DFT results

Calculations on wurtzite AlN with Sr on 12.5% of the cation sites and Ti on 12.5% of the cation sites (stress-free, one quasi-random Al36Sr6Ti6N48 cell) with PBEsol yield a stiffened longitudinal acoustic velocity along c of 8.69 km/s.